Simulation summary

At the r²SCAN+rVV10 level, As1 Cd8 I4 P2 Sb1 (space group No. 1) shows a net moment of 0.00 μB per atom.